formula  system  theory  remark  result
electron-attachment-induced OAc loss from gas-phase Ru(OAc)$_{2}$ giving Ru(OAc)⁻  -  r2SCAN-D4//ωB97X-D3(BJ)  not checked against measurements  thermochemical threshold energy at 0 K 3.34 eV
melt-quenched amorphous InGaZnO$_{4}$ (quench rate 3 K/ps)  Ga atom (bonded to 4 O; to 5 O without the defect; 2.31 Å from the defect) at interstitial H (charge -1; as a hydroxyl; nearest metals Ga at 2.3 Å, Zn at 2.5 Å, Zn at 2.6 Å, In at 3.0 Å and Zn at 3.1 Å)  LAK on r2SCAN geometries  such values missed their lab check; a learned potential made the glass; it may ionize in a larger cell; metals trap two of the electrons, and in HSE06 such forms are almost never as stable as charge +1  quadrupole coupling C_Q of ⁷¹Ga 4.2 MHz
monoclinic HfO$_{2}$  point defect C$_{\mathrm{i}}$, charge +2, atom: C with 2 O at 1.32 to 1.34 Å and 2 Hf at 2.35 to 2.62 Å, part of the defect  PBEsol ΔSCF on r2SCAN geometries  such values missed their lab check; less sure, as charge may have moved towards the hole  core-level C 1s binding-energy shift (relative to interstitial C at charge +4) -3.43 eV
an isolated pair of neutral V and Cr atoms  lowest electronic state found, relative to the separate atoms  scalar-relativistic r2SCAN  not checked against measurements; r2SCAN's free V atom has a configuration that isn't the lowest in CCSD(T)  interaction energy (1.4 Å apart) 1.649 eV; interaction energy (1.5 Å apart) 0.236 eV; interaction energy (1.6 Å apart) -0.628 eV; interaction energy (1.8 Å apart) -1.051 eV
dried amorphous SiO$_{2}$ surface with strained, exposed Si and a free OH density of 1.4 nm⁻²  surface Si atom (bonded to H and 3 O; 1.4 Å below the adsorbate-free surface's top heavy atom) beside reacted SiH2I2 (split into HI2Si (on O) and H (on Si)), surface concentration Γ = 0.69 nm⁻²  PBEsol ΔSCF on r2SCAN+rVV10 geometries  its lab check passed, but had no case like this; one small patch, and a learned potential made the glass; the surface is metastable, as it has a lower form; other products may be lower  core-level Si 2p3/2 binding energy (from the vacuum level of the adsorbate-free surface, calibrated to one measured line) 108.27 eV; core-level Si 2p3/2 binding-energy shift (relative to the substrate's own line) -0.30 eV
lutetium-doped tetragonal HfO$_{2}$ (space group P42/nmc) with Lu on 6.25% of its cation sites and compensating vacancies on 1.56% of its O sites  cell and ions relaxed to zero stress, single Hf$_{30}$Lu$_{2}$O$_{63}$ SQS cell  PBEsol  not checked against measurements  shortest edge of the pseudocubic cell 5.057 Å; middle edge of the pseudocubic cell 5.062 Å; longest edge of the pseudocubic cell 5.143 Å
amorphous In-Ga-Zn oxide (In:Ga:Zn = 2:2:1)  In atom (bonded to 6 O at 2.04 to 2.62 Å), defect-free, quenched sample 6  r2SCAN with semicore states  such values missed their lab check, which had only other elements; a learned potential made the glass  quadrupole coupling C_Q of ¹¹⁵In 271 MHz
aluminum adatom on the mixed aluminum–copper-terminated (20$\bar{1}$) face of CuAl in the C2/m structure  β = 125° unit cell, top atoms displaced to the lowest-energy structure found in the original surface cell  PBEsol + transition-state theory with r2SCAN vibrations  the same calculation in r2SCAN missed its lab check on pure metals' adatoms; this form of the face wouldn't be stable in equilibrium  log10 of the defect's own diffusion coefficient in cm²/s at 300 °C (along [0-10]) -6.4; log10 of the surface mass-transport diffusivity δD in cm³/s at 100 °C (along [0-10], stoichiometric crystal) -19.8; log10 of the surface mass-transport diffusivity δD in cm³/s at 300 °C (along [0-10], stoichiometric crystal) -16.3; log10 of the surface mass-transport diffusivity δD in cm³/s at 400 °C (along [0-10], stoichiometric crystal) -15.3
amorphous ternary oxide containing indium and gallium in a mole ratio of 3 to 1  In atom (with a share of the trapped electrons; neighbours O at 2.12, 2.12, 2.20 and 2.30 Å; nearest metal In at 2.84 Å; 4.92 Å from the defect) at interstitial H (charge -1; as a hydroxyl; nearest metals In at 2.6 Å, In at 2.7 Å, In at 2.8 Å, In at 2.9 Å and In at 3.1 Å)  HSE06 ΔSCF on r2SCAN geometries  not checked against measurements; a learned potential made the glass; it may ionize in a larger cell; metals trap two of the electrons, and in HSE06 such forms are almost never as stable as charge +1; without the cell's charged background, about 0.2 eV higher per unit of positive charge  core-level In 3d binding-energy shift (relative to its element's mean in the defect-free film) -0.33 eV
4H-SiC  nearest-neighbor V$_{\mathrm{Si}}$–Mg$_{\mathrm{Si}}$ pair, 4H polytype, charge +1, spin 3/2, on the quasi-cubic site of Si and the quasi-cubic site of Si, about C1 symmetry, nucleus: Si with 4 C at 1.84 to 1.89 Å, 1.84 Å from the atom with the most spin  HSE06  a state with opposed spins is lower; the ground state is unsure  net spin on the atom (in its Voronoi cell) 0.009 electrons; net s spin on the atom (in its PAW sphere) -0.004 electrons; net p spin on the atom (in its PAW sphere) -0.008 electrons; net d spin on the atom (in its PAW sphere) 0.011 electrons
the reaction SiH2OC(CH3)(CHC(CH3)(O))* → acac* + SiH2* on Mo(110)  acac: acetylacetonate  optB88-vdW//rev-vdW-DF2  the same calculation in rev-vdW-DF2 missed its lab check  activation barrier from the adsorbed reactant 0.05 eV
Ge(OH)F$_{2}$–OGe(OH)$_{3}$ molecule in water  initial state, bond at the dash not yet attacked  B3LYP-D4/C-PCM  -  Ge-O distance (bond to the leaving group) 1.744 Å